We ran DFT (r2SCAN) on a neutral O vacancy in Ba3SrSn4O12 in Pmmm and found that its vacancy-induced Δμ$_{tot}$ is 0.00 μ_B.
We ran r2SCAN+rVV10 on monoclinic Rb$_7$O$_3$ in P2/m (no spin) and found that its V/N is 42 Å³/atom.